[r²SCAN+rVV10] P63/mmc Pt2B(0001) on C2/c YNbO4(010): minimum interfacial distance = 2.19 Å, interface dipole barrier = 1.01 eV